Simulation summary

tetragonal LaNiN (P4<sub>2</sub>/mmc)
functional: r2SCAN
calculated bandgap: 0.00 eV